DFT results

GFN1-xTB (tight binding) run on SiC3 (P-4m2), (001) in-plane biaxial strain of +3% finished: energy difference ΔE with respect to the unstrained lattice = 23.27 meV/atom, average in-plane stress (tensile positive) = 14.49 GPa
MACE-MPA-0 (machine-learned potential) run on BaCrSb2 (I4/mmm), uniaxial strain ε = +2.4% along [100] finished: energy difference ΔE with respect to the unstrained lattice = 2.648 meV/atom, uniaxial stress σ (positive in tension) = 1.135 GPa
PBE run on ordered Cd0.5Zn0.5O (R3m), strained +2.25% in shear between [11-20] and [0001] (remark: doubtful: it includes the strain energy of another functional's geometry) finished: energy difference ΔE with respect to the unstrained lattice = 0.360 meV/atom
PET-OMAD-S (machine-learned potential) run on ordered InAs0.5Sb0.5 (P-4m2), (001) in-plane biaxial strain of +3% finished: energy difference ΔE with respect to the unstrained lattice = 9.774 meV/atom, average in-plane stress (tensile positive) = 1.574 GPa
PBEsol run on rutile TiO2 (P42/mnm), +1% uniaxial strain along [001] finished: energy difference ΔE with respect to the unstrained lattice = 1.263 meV/atom, uniaxial stress σ (positive in tension) = 3.798 GPa
PET-OMAD-S+D3(BJ) (machine-learned potential) run on InGa2AlAs4 (P-4m2), uniaxial strain ε = -3.6% along [100] finished: energy difference ΔE with respect to the unstrained lattice = 8.846 meV/atom, uniaxial stress σ (positive in tension) = -3.453 GPa
PBEsol run on hexagonal CdTe, under biaxial strain of +1% in the (0001) plane, other dimensions fixed finished: energy difference ΔE with respect to the unstrained lattice = 1.586 meV/atom, average in-plane stress (tensile positive) = 0.905 GPa
GFN1-xTB (tight binding) run on ordered InP0.5As0.5 (F-43m), under biaxial strain of -2.4% in the (001) plane, other dimensions fixed finished: energy difference ΔE with respect to the unstrained lattice = 13.38 meV/atom, average in-plane stress (tensile positive) = -3.438 GPa